| Compound | Symmetry | System | Functional | Remark | Result |
|---|---|---|---|---|---|
| monoclinic HfO2 (P21/c) with uncompensated O vacancies on 1.56% of O sites | - | pseudomorphic to the polar phase's (001) plane biaxially strained by 0%, adopting its own minimum-energy orientation, Hf32O63 cell | r2SCAN+rVV10 | not checked against measurements | orientationally averaged static dielectric constant, clamped cell 17.4; static ε_zz at fixed strain, z along the film normal, the long axis along z and the twofold axis normal to z 14.5; tr(ε_∞)/3 4.76; minimum principal static dielectric constant (clamped, constant strain) 14.2; intermediate principal value of the clamped static dielectric tensor 18.5; largest principal static ε_r at constant strain 19.5 |
| an isolated pair of neutral P and Mo atoms | - | lowest electronic state found, spin-unrestricted | scalar-relativistic r2SCAN | - | mean-square total spin ⟨S²⟩ at a distance of 1.8 Å 3.82; mean-square total spin ⟨S²⟩ at a distance of 2 Å 3.99 |
| a-In-Zn-O (cation ratio In:Zn = 2:1) | - | O atom (bonded to 1 In and 3 Zn at 1.88 to 2.25 Å), defect-free quenched configuration #2 | r²SCAN | such values missed their lab check; a learned potential made the glass | C_Q(¹⁷O) 2.24 MHz; quadrupole asymmetry parameter η 0.65 |
| Co(CO)3(NO) on an amorphous Al2O3 film surface with [OH] = 7.2 nm⁻² | - | undissociated, 0.90 molecules/nm² | r2SCAN+rVV10 | one small patch, and a learned potential made the glass; the surface is metastable, as it has a lower form | surface deformation energy 0.05 eV; adsorbate strain energy (distortion/interaction analysis) 0.01 eV; E_int between the deformed adsorbate and surface -0.74 eV; dispersion component of the adsorption energy from the nonlocal correlation functional -0.41 eV |
| one Co atom on free-standing monolayer h-BN with a four-atom hole (one N and its three neighbours) whose 6 rim atoms are replaced by O | - | where it lands | r2SCAN+rVV10 | this method missed its lab check | magnitude of z relative to the sheet midplane 1.64 Å |
| Ni(CH2CHCH) adsorbate on the Al/Ni-terminated NiAl(110) facet | - | - | RPBE//rev-vdW-DF2 | the same calculation in rev-vdW-DF2 missed its lab check | formation energy referenced to solid Ni and gas-phase CH4 and H2 4.84 eV |
| amorphous PtAl | - | melt-quenched | r2SCAN on PBEsol geometries | a learned potential made the glass | rough Pt-derived fraction of the atom-projected DOS at the Fermi level 86 %; rough Al-derived fraction of the atom-projected DOS at the Fermi level 14 % |
| cubic Y2O3 | Ia-3 | interstitial O next to interstitial O, charge -2, atom: O with 1 O at 1.49 Å and 3 Y at 2.21 to 2.40 Å, part of the defect | r2SCAN ΔSCF | such values missed their lab check | O 1s core-level shift (CLS) referenced to the ideal bulk crystal 2.14 eV; initial-state O 1s binding-energy shift with respect to the pristine crystal 1.91 eV; screening contribution to the O 1s binding-energy shift with respect to the pristine crystal 0.23 eV |